We ran PET-OMat-S (machine-learned potential) on RhNiMo2 (Pmm2, No. 25) and found that its volume is 14.0 Å³/atom. We ran LDA (VWN) on IrTiAs (P-62m, No. 189) and found that its density of states within about 0.2 eV of the Fermi level is 0.836 states/eV per atom. When CsBrI2 (R-3m, No. 166) is calculated with DFT (LDA), the mean electronic relative permittivity is 4.466 and the long-wavelength refractive index (mean over directions) is 2.113. We ran DFT-r2SCAN on SbNO (I2_12_12_1, No. 24) (remark: doubtful: differences from other cells or methods may come from unequal k-meshes, smearings or other settings) and found that its mean Grüneisen parameter at 300 K is 0.163. We ran DFT (LDA) on B4PAsSb2 (Pmm2, No. 25) and found that its shear modulus (Hill average) is 114.1 GPa, its Young's modulus (Hill average) is 264.6 GPa, its Poisson's ratio (Hill average) is 0.159, its Vickers hardness (empirical estimate) is 17.23 GPa and its longitudinal speed of sound in a polycrystal is 7.138 km/s. We ran DFT-r2SCAN on Mg3HgS4 (P-43m) (+1% biaxial strain in the (110) plane) (remark: without LO-TO splitting) and found that its highest zone-center phonon is 339 cm-1. When InAuS2 (R-3m, No. 166) is calculated with DFT (LDA), the shear modulus (Hill average) is 14.90 GPa, the Young's modulus (Hill average) is 41.84 GPa, the elastic constant C11 is 80.73 GPa, the elastic constant C12 is 40.34 GPa and the elastic constant C13 is 63.14 GPa. We ran DFT-PBEsol on GaAl4P5 (R3m) and found that its bulk modulus is 87 GPa. We ran PBEsol+DMFT on Mn3Mg3Se4Te2 (P3m1, No. 156) (+1% equibiaxial strain in (0001)) (remark: not the ground state) and found that its calculated band gap is 1.58 eV. We ran r²SCAN+rVV10 on As2S2Te (R3m, No. 160) (remark: without LO-TO splitting) and found that its highest zone-center phonon is 288 cm-1. When CaSe2 (Cmcm) is calculated with SevenNet-l3i5 (machine-learned potential), the volume is 26.8 Å³/atom. When Tl2AgAsTe2 (I-4m2, No. 119) is calculated with DFT-PBEsol, the density of states within about 0.2 eV of the Fermi level is 0.156 states/eV per atom, the shear modulus (Hill average) is 13.43 GPa, the Young's modulus (Hill average) is 36.44 GPa, the elastic constant C11 is 61.76 GPa, the elastic constant C12 is 28.38 GPa and the elastic constant C13 is 37.00 GPa. When ZrGeO4 (I41/a) (+3% biaxial strain in the (001) plane) is calculated with DFT-r2SCAN, the static dielectric constant is 18.6. When Mg2Ba3As4 (C2/m, No. 12) is calculated with rev-vdW-DF2 (remark: doubtful: the cell isn't fully relaxed), the formation energy is -1.02 eV/atom. When AlNiP (F-43m, No. 216) is calculated with WC, the density of states within about 0.2 eV of the Fermi level is 0.185 states/eV per atom and the mean Fermi velocity is 4.880 10⁵ m/s. We ran DFT (LDA) on AlGaAsSb (Pmm2, No. 25) (pressurized to 4.5 GPa) and found that its volume is 23.6 Å³/atom.